{"formula": "ZrO₂(1̄11) (monoclinic, clean surface)", "case": "Zn atom (bonded to 3 O of the surface) of the adsorbed product of the step ZnEt* → Zn* + Et* (earlier: ZnEt2 dissociates at its bond to Et), adsorbate coverage of 0.75 per nm²", "xc": "PBEsol ΔSCF on r2SCAN+rVV10 geometries", "remark": "its lab check passed, but had no case like this; its calibration, in a metal, may not carry over; the product may have lower forms; less sure, as electrons probably drifted into a level that the hole pulls down", "Zn 2p3/2 binding energy (referenced to the vacuum level of the adsorbate-free surface, calibrated to one measured line) [eV]": 1027.72}
{"formula": "hydroxylated α-Al2O3(0001), with 5.1 terminal OH and 5.1 bridging OH per nm²", "case": "reaction O-H* + ZrCp(NMe2)3 → O-Zr(C5H5)(NMe2)2* + HNMe2 (first ligand exchange), 1.37 nm² cell", "xc": "rev-vdW-DF2//r2SCAN+rVV10", "remark": "not checked against measurements", "adsorption energy of the reactant before it reacts (negative values mean binding) [eV]": -1.35, "reaction energy at the most stable site found, from separated reactants to separated products [eV]": -1.60}
{"formula": "Al(C₂H₅)F* → AlF* + C₂H₅* on Al/Ru-terminated RuAl(110)", "xc": "RPBE//rev-vdW-DF2", "remark": "this method puts whole depositions too far uphill", "ΔE_rxn (species adsorbed separately) [eV]": -0.18}
{"formula": "ZnSe (zinc(II) selenide)", "sg": "F4̄3m", "case": "iron on the zinc site at the undissociated screw dislocation, 1/2⟨110⟩ Burgers vector, ⟨110⟩ line direction, most stable core configuration found, defect spacing 16.0 Å along the line", "xc": "DFT-r2SCAN", "remark": "this method missed its lab check in Si", "defect–dislocation binding energy for q = 0, positive for attraction [eV]": 0.18, "defect–dislocation binding energy for q = +1, positive for attraction [eV]": 0.30}
{"formula": "gaseous Mo(PH3)", "case": "name: (phosphine)molybdenum", "xc": "ωB97M-V//ωB97X-D3(BJ)", "remark": "not checked against measurements", "VDE (anion optimizes to a loose complex of fragments) [eV]": 0.74}
{"formula": "amorphous Ga-Zn oxide (Ga:Zn = 2:1)", "case": "Ga atom (bonded to 5 O; 3.35 Å from the defect) at interstitial H (charge -1; as a hydroxyl; nearest metals Ga at 2.4 Å, Zn at 2.4 Å, Zn at 2.5 Å, Ga at 3.0 Å and Ga at 3.4 Å)", "xc": "DFT-r2SCAN", "remark": "such values missed their lab check; a learned potential made the glass; metals trap two of the electrons; includes a lasting rearrangement of the glass; the sign means little, as η is near 1", "nuclear quadrupole coupling constant C_Q of ⁷¹Ga [MHz]": 20.3, "quadrupolar asymmetry parameter ηQ": 0.96}
{"formula": "amorphous indium gallium oxide with an atomic In:Ga ratio of 2:1", "case": "Ga atom (bonded to 5 O; 3.83 Å from the defect) (the higher in coupling of 2 such) at interstitial H (charge -1; as H on metal; nearest metals Ga at 1.8 Å, In at 1.9 Å, Ga at 2.5 Å, Ga at 2.9 Å and Ga at 3.1 Å)", "xc": "DFT-r2SCAN", "remark": "such values missed their lab check; a learned potential made the glass; usually not the lowest form at this charge", "nuclear quadrupole coupling constant C_Q of ⁷¹Ga [MHz]": 20.3, "quadrupolar asymmetry parameter ηQ": 0.18}
{"formula": "AuAl2", "sg": "Fm-3m", "case": "La migration by the vacancy mechanism, on Al's site, paired with a vacancy of Al", "xc": "DFT-r2SCAN", "remark": "not checked against measurements", "impurity–vacancy binding energy (positive if attractive) [eV]": 1.86}